| Crystal | Symmetry | System | Functional | Result |
|---|---|---|---|---|
| monoclinic O1 Ta6 | C2/m | - | r2SCAN meta-GGA | density of states within about 0.4 eV of the Fermi energy 0.573 states/eV per atom |
| rhombohedral Ga2 Ge3 Se3 Te3 | R3m | - | HSE06 hybrid DFT | theoretical VBM–CBM gap 0.00 eV |
| tetragonal Cd1 In2 Sc1 | P4/mmm | - | optPBE-vdW | density of states within about 0.2 eV of the Fermi energy 0.392 states/eV per atom; Fermi-surface average of v<sub>F</sub> 7.133 10⁵ m/s |
| tetragonal B2 C1 Ni2 U1 | I4/mmm | +2.25% uniaxial strain along [110], other dimensions held | PBEsol+SOC | density of states within about 0.4 eV of the Fermi energy 1.063 states/eV per atom; largest atomic spin magnetic moment 0.766 Bohr magnetons; magnitude of the largest atomic orbital magnetic moment 0.740 Bohr magnetons |
| tetragonal Al2 Ba2 In1 S8 V1 | P-42m | - | r2SCAN+rVV10 | largest atomic spin magnetic moment 1.788 Bohr magnetons |
| tetragonal Cr1 In1 Pt2 | P4/mmm | - | HSE06 hybrid DFT | largest atomic spin magnetic moment 3.962 Bohr magnetons |
| hexagonal Ba2 Cu1 Pt1 Sb2 | P-6m2 | +3% biaxial strain in the (0001) plane, other dimensions held | DFT (PBEsol) | density of states within about 0.2 eV of the Fermi energy 0.521 states/eV per atom; strain-induced change in total energy 25.88 meV atom⁻¹; mean biaxial stress (tension positive) 4.533 GPa |
| hexagonal Ga1 Si1 Ta6 | P-6m2 | - | DFT-LDA | average volume per atom 16.4 Å^3/atom |